First-principles data

Sn2CGe (R3m) ((0001)-plane biaxial strain: +2.25%, cell clamped out of plane) was studied in revPBE, where its computed band gap equals 0.00 eV.

Within HSE06@PBE, a nanosheet of ordered W0.5Mo0.5O3 (uniaxially strained by -2.4% along a shortest lattice vector) is found to have a computed band gap of 3.10 eV.

Sn5O6 (P21/c) (uniaxial strain ∥ [001]: +2%) was studied in HSE06@PBE, where its computed band gap equals 2.17 eV.

wurtzite silicon carbide was studied in HSE06@PBE, where its computed band gap equals 3.21 eV. In experiments on it, the band gap is 3.2 eV (2H).

ScGa2AlO6 (R3) was studied in PBE, where its computed band gap equals 3.94 eV.

AgYS2 (R-3m) was studied in HSE06, where its computed band gap equals 3.07 eV.

Within HSE06, ordered In0.875Ga0.125N (P3m1) is found to have a computed band gap of 0.85 eV.

lanthanum yttrium oxide (P3m1) was studied in GW (G0W0 from PBE), where its computed band gap equals 5.46 eV.